Simulation summary

## an extra Ir atom in densified amorphous SiO2, charge +3, Fermi level at mid-gap, mean over cells' lowest sites
DD-PBE0 on r2SCAN geometries results
remark: not checked against measurements; the glass is a bond-switching model
solution energy (against a free Ir atom): 2.57 eV

## an extra Rh atom in amorphous La2O3, charge +2, Fermi level at mid-gap, mean over cells' lowest sites
DD-PBE0 on r2SCAN geometries results
remark: not checked against measurements; a learned potential made the glass; the glass settled further in some cells
solution energy (against a free Rh atom): -3.45 eV

## organosilicate glass (SiCOH) in porous form (methyl:Si = 2:3, cell formula Si₂₇C₁₈O₄₅H₅₄), one NO molecule, at one cell's lowest site, centred 2.82 Å from the nearest atom of the undisturbed glass, closest contact N to H 2.67 Å
r2SCAN on r2SCAN+rVV10 geometries results
remark: not checked against measurements; the glass is a bond-switching model; the search can miss sites where the gas takes an electron or reacts
solution energy (from the free gas, negative if bound): -0.09 eV

## Pd₂Si (No. 189), Be incorporated on the Si sublattice, the lowest of the inequivalent sites, rich limits set by the pure elements or spontaneous vacancies, ignoring other compounds
r2SCAN meta-GGA results
remark: not checked against measurements
solution energy (Pd-rich, Be from bulk Be): -1.34 eV
solution energy (Si-rich, Be from bulk Be): 0.73 eV

## RhSi (Pnma), Zn on Rh's site
PBEsol on r2SCAN geometries results
remark: not checked against measurements
solution energy (against bulk Zn and bulk Rh): 2.10 eV

## TiB₂ (No. 191), Mg interstitial
optB86b-vdW on r2SCAN geometries results
remark: not checked against measurements; may not be converged with the cell's size; it pushes an atom of B off its site
solution energy (against bulk Mg): 11.54 eV

## an extra Ni atom in borophosphosilicate glass with three B and two P to 14 Si, charge -1, Fermi level at mid-gap, mean over cells' lowest sites
r2SCAN meta-GGA results
remark: not checked against measurements; the glass is a bond-switching model
solution energy (against bulk Ni): 3.55 eV
solution energy (against a free Ni atom): -1.04 eV

## IrAl (No. 221), W incorporated on the Ir sublattice
RPBE on r2SCAN geometries results
remark: not checked against measurements; may not be converged with the cell's size
solution energy (against bulk W and bulk Ir): 2.01 eV

## Mo₂C (No. 60), Ge incorporated on the Mo sublattice
r2SCAN meta-GGA results
remark: not checked against measurements
solution energy (against bulk Ge and bulk Mo): 2.97 eV

## VN (No. 187), Ag incorporated on the N sublattice
RPBE on r2SCAN geometries results
remark: not checked against measurements
solution energy (against bulk Ag and N2): 11.00 eV

## IrSi (No. 62), Br trapped at a vacancy of Ir, Br next to 6 Si and 1 Ir, including the vacancy's formation, Br taken from HBr with release of H2, removed Ir referred to the pure element
PBEsol on rescaled r2SCAN geometries results
remark: not checked against measurements
solution energy (without zero-point energy): 4.42 eV
solution energy (with zero-point energy from r2SCAN): 4.42 eV

## PtAl₂ (No. 225), B interstitial, most stable site, B takes a site of Pt and pushes that atom out, B next to 8 Al, host Pt displaced off the lattice sites, B taken from α-rhombohedral B
r2SCAN+rVV10 on rescaled r2SCAN geometries results
remark: not checked against measurements; the lowest interstitial has a host atom off its site, which may take a high barrier to reach; in the undisturbed crystal it would dissolve less, bind to vacancies much more strongly and perhaps move faster
solution energy (without zero-point energy): 1.36 eV

## an extra W atom in hydrogenated amorphous silicon, with 10% H, charge +1, Fermi level at mid-gap, mean over cells' lowest sites
DD-PBE0 on r2SCAN geometries results
remark: not checked against measurements; a learned potential made the glass; charge or spin leaves the guest in some cells
solution energy (against a free W atom): -7.67 eV

## Ta₂AlC (No. 194), Rh incorporated on the C sublattice
optB86b-vdW on r2SCAN geometries results
remark: not checked against measurements; the whole cell distorts, so it may depend on the cell's size
solution energy (against bulk Rh and diamond): 5.69 eV

## TaN (No. 189), In interstitial
PBEsol on r2SCAN geometries results
remark: not checked against measurements; may not be converged with the cell's size; it pushes an atom of N off its site
solution energy (against bulk In): 11.60 eV

## ZrN (No. 225), Hf incorporated on the Zr sublattice
RPBE on r2SCAN geometries results
remark: not checked against measurements
solution energy (against bulk Hf and bulk Zr): 0.12 eV